Computed values

formula, functional, activation energy relative to the separately adsorbed reactants [eV]
c-[CH(O)CHCHCHCHCH]* + O* → c-[CCH(O)CHCHCHCH]* + OH* on Mo(111), RPBE//rev-vdW-DF2, 1.32
the reaction CH2CHC(O)CHCCHC* + O* → CHCHC(O)CHCCHC* + OH* on Ru(0001), RPBE//rev-vdW-DF2, 1.64